Computed values

crystal; symmetry; system; theory; net magnetic moment μ [μB/atom]
YFeF6; C2/m, #12; two-dimensional crystal, layer number N = 1; DFT (r2SCAN); 0.6